Calculated properties

1. WI₄Cl₂ (#2): r2SCAN+rVV10 density 5.55 g/cm³, cohesive energy 2.84 eV/atom
2. Tl₃Cu₂Se₃ (#99), wavelength: 633, thickness: 10: r²SCAN yellowness b* 2, chroma C* 3, share of sunlight that a flat surface absorbs 62 %, transmittance of daylight through a film 10 nm thick 30 %, width of the hyperbolic range of photon energy 0.00 eV, contrast of the reflectance between polarisations at 633 nm 1 points